Calculated properties

Crystal & Symmetry & Case & Theory & Calculated band gap [eV] & measured \\
\hline
L12 PdCu$_{3}$ & No. 221 & -3% uniaxial strain along [111] & hybrid DFT (HSE06) & 0.0 & unstrained PdCu3 (Fm-3m): band gap = 0 eV (a metal, no gap) \\
Be$_{2}$BO$_{3}$H & No. 167 & - & r2SCAN+rVV10 & 6.6 & - \\